DFT results

Calculations on a surface Hf atom (bonded to 5 O, and to C of the adsorbate; 1.6 Å below the adsorbate-free surface's top heavy atom) beside intact adsorbed C2H2 on hydroxylated monoclinic HfO$_2$ ($\bar{1}$11) facet with 2.3 terminal OH and 2.3 μ-OH groups per nm² (coverage 0.76 per nm²) with r2SCAN on r2SCAN+rVV10 geometries (remark: a bond of the surface opens) yield a Q$_{Bader}$ of Hf (ground state) of 2.62 e and a Bader charge on core-ionised Hf, counting the hole's positive charge of 2.73 e.